Calculated properties

Sr8CuIn2 intermetallic (space group C2/m, monoclinic)
functional: DFT-r2SCAN
mean Bader charge (Sr): 1.05 e
mean Bader charge (Cu): -2.74 e
mean Bader charge (In): -2.84 e